DFT results

Calculations on Fe on Al's site in zinc-blende AlP (F-43m) (neutral, 5 unpaired electrons) with DFT-HSE06 yield a distance from Fe to P (the 4 nearest P) of 2.37 Å and a stretching force constant between Fe and P (the 4 nearest P) of 5.8 eV/Å².